orthorhombic tantalum cobalt boride TaCoB (Pmmn) / r2SCAN+rVV10 / ρ_calc: 12.88 g/cm^3 / formation energy ΔEcp relative to the most competing phases: 8 meV atom⁻¹ / cohesive energy of the solid: 7.16 eV per atom / D(EF): 0.29 per eV per atom
Mg3Hf2In3 (P4/mmm) / r²SCAN / ρ_calc: 7.31 g/cm^3 / formation energy ΔEcp relative to the most competing phases: 51 meV atom⁻¹ / cohesive energy of the solid: 3.27 eV per atom / D(EF): 0.49 per eV per atom
hexagonal LiPtIn intermetallic (P-6m2) / r²SCAN / ρ_calc: 10.96 g/cm^3 / formation energy ΔEcp relative to the most competing phases: 65 meV atom⁻¹ / cohesive energy of the solid: 3.80 eV per atom / D(EF): 0.23 per eV per atom
orthorhombic cobalt germanide Co2Ge (Pnma) / GGA-PBEsol / ρ_calc: 9.52 g/cm^3 / formation energy ΔEcp relative to the most competing phases: 1 meV atom⁻¹ / D(EF): 0.99 per eV per atom [measured: Co2Ge (hexagonal, P63/mmc): density = 8.91 g/cm³]
Ba5Cd2Sb4O2 (C2/m) / r2SCAN+rVV10 / ρ_calc: 6.18 g/cm^3 / formation energy ΔEcp relative to the most competing phases: -22 meV atom⁻¹ / cohesive energy of the solid: 3.90 eV per atom
orthorhombic tantalum niobium copper boride Ta9Nb18CuB36 (Imm2), spin polarization neglected / r²SCAN / ρ_calc: 9.26 g/cm^3 / cohesive energy of the solid: 7.17 eV per atom / D(EF): 0.291 per eV per atom
MnPd6Bi (Fm-3m) / r²SCAN / ρ_calc: 11.66 g/cm^3 / cohesive energy of the solid: 4.07 eV per atom
rhombohedral Sr2NiGa intermetallic (R3m) / r2SCAN+rVV10 / ρ_calc: 4.02 g/cm^3 / formation energy ΔEcp relative to the most competing phases: 28 meV atom⁻¹ / cohesive energy of the solid: 3.23 eV per atom / D(EF): 0.88 per eV per atom
trigonal zirconium tin oxide ZrSn2O6 (P-31m) / r²SCAN / ρ_calc: 6.41 g/cm^3 / formation energy ΔEcp relative to the most competing phases: 99 meV atom⁻¹ / cohesive energy of the solid: 5.61 eV per atom
orthorhombic Ti2NbCo3 intermetallic (Imma) / r²SCAN / ρ_calc: 7.34 g/cm^3 / formation energy ΔEcp relative to the most competing phases: 10 meV atom⁻¹ / cohesive energy of the solid: 5.30 eV per atom / D(EF): 0.55 per eV per atom
rhombohedral scandium hafnium boride Sc17HfB36 (R-3m) / r²SCAN / ρ_calc: 4.08 g/cm^3 / formation energy ΔEcp relative to the most competing phases: 1 meV atom⁻¹ / cohesive energy of the solid: 6.43 eV per atom / D(EF): 0.30 per eV per atom
chalcopyrite-type ZnSiP2 / r2SCAN+rVV10 / ρ_calc: 3.44 g/cm^3 / formation energy ΔEcp relative to the most competing phases: -161 meV atom⁻¹ / cohesive energy of the solid: 3.80 eV per atom [measured: density = 3.39 g/cm³ (X-ray)]
chalcopyrite CdSiAs2 / r²SCAN / ρ_calc: 5.03 g/cm^3 / formation energy ΔEcp relative to the most competing phases: -48 meV atom⁻¹ / cohesive energy of the solid: 3.07 eV per atom [measured: density = 5.12 g/cm³ (chalcopyrite, from lattice constants)]
Sr3SeO6 (R-3) / r²SCAN / ρ_calc: 5.25 g/cm^3 / formation energy ΔEcp relative to the most competing phases: 30 meV atom⁻¹ / cohesive energy of the solid: 4.78 eV per atom
Li2NiO2 (P-3m1) / r2SCAN+U / ρ_calc: 4.18 g/cm^3 / formation energy ΔEcp relative to the most competing phases: 0 meV atom⁻¹
CaPd3Sb2 (C2/m) / r²SCAN / ρ_calc: 8.05 g/cm^3 / formation energy ΔEcp relative to the most competing phases: -10 meV atom⁻¹ / cohesive energy of the solid: 3.99 eV per atom / D(EF): 0.40 per eV per atom
YZn11 (I41/amd) / r²SCAN / ρ_calc: 7.36 g/cm^3 / formation energy ΔEcp relative to the most competing phases: -2 meV atom⁻¹ / cohesive energy of the solid: 1.92 eV per atom / D(EF): 0.21 per eV per atom
orthorhombic TbSeBr (Pmmn) / rev-vdW-DF2 / ρ_calc: 5.70 g/cm^3 / formation energy ΔEcp relative to the most competing phases: 13 meV atom⁻¹
orthorhombic strontium erbium gold telluride SrErAuTe3 (Cmcm) / r2SCAN+rVV10 / ρ_calc: 7.78 g/cm^3 / formation energy ΔEcp relative to the most competing phases: 19 meV atom⁻¹
triclinic yttrium aluminum vanadium oxide Y7Al24VO48 (P1) / r²SCAN / ρ_calc: 4.09 g/cm^3 / formation energy ΔEcp relative to the most competing phases: 57 meV atom⁻¹ / cohesive energy of the solid: 6.59 eV per atom
As16S17 (P1) / r2SCAN+rVV10 / ρ_calc: 3.38 g/cm^3 / formation energy ΔEcp relative to the most competing phases: 27 meV atom⁻¹ / cohesive energy of the solid: 3.21 eV per atom
hexagonal AlMn4GeC2 (P-6m2) / r2SCAN+rVV10 / ρ_calc: 6.43 g/cm^3 / formation energy ΔEcp relative to the most competing phases: 49 meV atom⁻¹ / cohesive energy of the solid: 4.78 eV per atom / D(EF): 0.44 per eV per atom
triclinic lutetium niobium tungsten carbide Lu7Nb8WC16 (P-1) / r²SCAN / ρ_calc: 9.93 g/cm^3 / formation energy ΔEcp relative to the most competing phases: 14 meV atom⁻¹ / cohesive energy of the solid: 7.24 eV per atom / D(EF): 0.21 per eV per atom
triclinic molybdenum aluminum bismuth antimonide MoAl31Bi16Sb16 (P1) / HSEsol / ρ_calc: 5.39 g/cm^3 / formation energy ΔEcp relative to the most competing phases: 80 meV atom⁻¹
orthorhombic rhodium indium antimonide RhInSb (Aem2) / r2SCAN+rVV10 / ρ_calc: 9.26 g/cm^3 / cohesive energy of the solid: 4.18 eV per atom / D(EF): 0.343 per eV per atom
orthorhombic cobalt germanide CoGe2 (Cmce) / r²SCAN / ρ_calc: 8.00 g/cm^3 / formation energy ΔEcp relative to the most competing phases: 60 meV atom⁻¹ / cohesive energy of the solid: 4.17 eV per atom / D(EF): 0.33 per eV per atom [measured: CoGe2 (face-centered orthorhombic): density = 7.5 g/cm³]
LiNO2·H2O (P21/c) / r2SCAN+D4 / ρ_calc: 1.69 g/cm^3 / formation energy ΔEcp relative to the most competing phases: 75 meV atom⁻¹ [measured: LiNO2(H2O) (phase not stated): density = 1.615 g/cm³ (273 K)]
monoclinic samarium tin oxide Sm2Sn2O7 (P21/c) / r²SCAN / ρ_calc: 7.21 g/cm^3 / formation energy ΔEcp relative to the most competing phases: 185 meV atom⁻¹
tetragonal Sn7Be8GeAs16 (I-4) / HSE / ρ_calc: 5.17 g/cm^3 / formation energy ΔEcp relative to the most competing phases: 5 meV atom⁻¹
monoclinic chromium titanium telluride CrTiTe4 (C2/m) / r2SCAN+rVV10 / ρ_calc: 6.27 g/cm^3 / formation energy ΔEcp relative to the most competing phases: 14 meV atom⁻¹ / cohesive energy of the solid: 3.68 eV per atom / D(EF): 0.35 per eV per atom
hexagonal Pd3InGa2 intermetallic (P6/mmm) / r²SCAN / ρ_calc: 8.78 g/cm^3 / formation energy ΔEcp relative to the most competing phases: 64 meV atom⁻¹ / cohesive energy of the solid: 3.95 eV per atom / D(EF): 0.47 per eV per atom
orthorhombic LiMg32Pt16Sn15 intermetallic (Fmm2) / r²SCAN / ρ_calc: 7.60 g/cm^3 / formation energy ΔEcp relative to the most competing phases: 19 meV atom⁻¹ / cohesive energy of the solid: 3.67 eV per atom / D(EF): 0.16 per eV per atom